{"formula": "Li-Si codoped zincblende AlN with 2.08% and 4.17% of the cations replaced, respectively", "case": "0 GPa, Al₄₅Si₂LiN₄₈ quasirandom supercell, single configuration", "xc": "r²SCAN+rVV10", "remark": "not checked against measurements", "E − Ewz [meV per formula unit]": 55.9}
{"formula": "reaction TiCpCl3* → Ti(cyclo[CCHCHCHCH])Cl3* + H* on Si-terminated C54-TiSi2(111) precovered with 3.3 (Cp) per nm²", "case": "surface cell area 1.82 nm²", "xc": "harmonic transition-state theory on RPBE//rev-vdW-DF2", "remark": "a lower path may have been missed; may be too fast, as any rise to the separated fragments isn't counted; the reactant is unbound in this method, so this means little", "log10 of the forward rate constant in s⁻¹ at 200 °C": -13.8, "log10 of the forward rate constant in s⁻¹ at 300 °C": -9.4, "log10 of the forward rate constant in s⁻¹ at 400 °C": -6.2}
{"formula": "amorphous InZnO_x (In/Zn = 5/1)", "case": "O atom (bonded to 2 In and 1 Zn; 3.96 Å from the defect) at an O vacancy holding two H (charge 0; as two H on metals; the missing O was bonded to 3 In; nearest metals In at 1.8 Å, In at 2.3 Å, In at 2.4 Å, In at 3.1 Å and In at 3.3 Å)", "xc": "LAK on r²SCAN geometries", "remark": "such values missed their lab check; a learned potential made the glass", "¹⁷O quadrupole coupling C_Q (eQV_zz/h) [MHz]": -3.34}
{"formula": "near-surface F diffusion into the Si-terminated ZrSi₂(021) slab", "case": "axes c < a < b, the most weakly bound atom of an adsorbed layer of 9.8 F atoms/nm² (6 per cell), with the others left on the surface, from its most stable site up to 2.58 Å deep to that 2.58 to 5.16 Å deep", "xc": "rev-vdW-DF2 + harmonic transition-state theory", "remark": "not checked against measurements; metastable, as a structure with a displaced host atom lies lower; the saddle leads to a state with another adatom moved", "decimal logarithm of the rate constant k in reciprocal seconds at 200 °C": 5.7, "decimal logarithm of the rate constant k in reciprocal seconds at 300 °C": 7.0, "decimal logarithm of the rate constant k in reciprocal seconds at 400 °C": 7.8}
{"formula": "BAs", "sg": "F-43m", "case": "under a constant hydrostatic pressure of 4 GPa, in tension along [100], other stresses relaxed, stress and strain counted from the hydrostatic state", "xc": "RPBE", "σ_true (tension, ε = 15%) [GPa]": 34.8, "σ_true (tension, ε = 17.5%) [GPa]": 39.4, "σ_true (tension, ε = 20%) [GPa]": 43.4, "σ_true (tension, ε = 22.5%) [GPa]": 46.5, "σ_true (tension, ε = 25%) [GPa]": 48.7, "σ_true (tension, ε = 27.5%) [GPa]": 50.1}
{"formula": "third transition state in the aqueous cleavage of the Si-N bond of Si(OSiH3)2(NH2)-NHSiH3 (a cluster model of silicon oxynitride) by HF with HCl", "case": "3 further explicit waters, etchant at 1 mol/L, its parts already together, associative path; at this point: Si-O forms", "xc": "ωB97M-V/SMD//B3LYP-D4", "Wiberg bond index (WBI) for the Si-N bond to the departing group": 0.49, "IAO partial charge of the central Si [e]": 1.89, "net atomic charge of the leaving N from IAO population analysis [e]": -0.93, "Wiberg bond index of the forming Si–O bond": 0.07}
{"formula": "SiH₃CH₃ adsorbate on the CoSi(100) slab with mixed Co–Si termination and a pre-existing adlayer of 6.8 CH₃ units per nm²", "case": "surface cell area 1.17 nm²", "xc": "RPBE//rev-vdW-DF2", "remark": "the same calculation in rev-vdW-DF2 missed its lab check on clean surfaces; it may split as it lands", "coverage-induced change in adsorption energy from the clean surface (positive if weaker) [eV]": 1.19}
{"formula": "isolated slab with 8 metal-atom layers built from bulk ferroelectric Pca21 Hf₀.₅Zr₀.₅O₂ in the (101) orientation", "case": "polar c axis, alternating Hf/Zr planes, (1×2) surface cell, 1 O²⁻ added to the positive face and as many removed from the negative face per 74 Å²", "xc": "r²SCAN+rVV10", "remark": "not checked against measurements", "cation layer 7–8 spacing change vs. bulk (layer 1 at the positive polar face) [%]": -8.4}
{"formula": "Ga vacancy with added H near the interface of Si₃N₄ on the polar faces of Al₀.₂₅Ga₀.₇₅N", "case": "3.2 Å deep in Al₀.₂₅Ga₀.₇₅N, measured from interface 1, its cation face (0001) adjoining Si₃N₄", "xc": "HSE", "remark": "one site in one model; the defect moves or rebonds away from this site; this method missed its lab check", "isotropic HFCC (69Ga) of the atom with the largest spin population, charge state +3 [MHz]": 247.5}
{"formula": "insertion channel of the gas-phase SiCl₂ + NiCl₂ reaction leading to Ni(SiCl₃)Cl", "xc": "PW6B95-D3(BJ)//ωB97X-D3(BJ)", "remark": "the same calculation in ωB97M-V missed its lab check on transition metals' reaction enthalpies; an atom bridges the metal and another atom in the product", "molar reaction enthalpy ΔrH at T = 298 K [kJ mol⁻¹]": -134.0}
{"formula": "B4 ZnO", "case": "P(O), N↑ − N↓ equivalent to 1 μB at q = +6 and 0 μB at q = +5", "xc": "HSE", "remark": "it has rearranged away from the named sites; the same atoms are lower as another defect; an unsure charge correction; such values missed their lab check", "E_rel (q = +6, from the q = +5 geometry) [eV]": 1.15, "E_rel (q = +5, from the q = +6 geometry) [eV]": 0.98}
{"formula": "ZnTe", "sg": "F-43m", "case": "shear plane (111), shear direction [11-2], remaining stresses zero", "xc": "r²SCAN", "ρv² of the slowest elastic wave under 52.5% shear strain [GPa]": 2.1}
{"formula": "amorphous multicomponent oxide with In, Ga and Zn cations in a mole ratio of 5:1:6", "case": "O atom (bonded to 2 In and 2 Zn; 3.63 Å from the defect) at an O vacancy with one H 3.3 Å away (charge -1; as H on metal; the missing O was bonded to 2 In and 2 Zn; the metals nearest to the vacant site are In at 1.6 Å, Zn at 1.8 Å, Zn at 2.0 Å, Zn at 2.3 Å and Zn at 3.6 Å)", "xc": "HSE06 on r²SCAN geometries", "remark": "such values missed their lab check; a learned potential made the glass; it may ionize in a larger cell; metals trap two of the electrons, and in HSE06 such forms are almost never as stable as charge +1", "¹⁷O quadrupole coupling C_Q (eQV_zz/h) [MHz]": 2.20}
{"formula": "monolayer MoS₂ with top-side S vacancies at one per 16 top S sites", "case": "etch step CH3F(g) → CH3 (near the surface, with no covalent bond to it) + F (on 2 Mo) (CH3F breaking its C-F bond), 1.40 nm² surface cell", "xc": "r²SCAN+rVV10", "remark": "its k-points omit Γ, so the gap may be too wide", "HOMO level of the slab before the etch step (E_vac = 0) [eV]": -6.07, "position of the slab's lowest empty level prior to reaction, with the vacuum level set to zero [eV]": -4.85}
{"formula": "rhombohedral Bi2Te3", "sg": "R-3m", "case": "Nb on Bi's site", "xc": "r²SCAN+rVV10 with HSE06 band edges", "remark": "a charge may not be stable; a further charge may be stable; this method missed its lab check", "lowest charge state that is stable [e]": -1}
{"formula": "Bi on Ti's site in amorphous TiN", "case": "mean over sites", "xc": "r²SCAN", "remark": "not checked against measurements; a learned potential made the glass; some hops differ from the host atom's; only 1 site gave a value; sites were chosen for an easy hop of the host's atom", "attractive interaction energy with a neighbouring Ti vacancy (negative if repulsive) [eV]": 0.88, "vacancy-hop activation energy relative to Ti self-diffusion (migration barrier difference minus binding energy) [eV]": -1.84}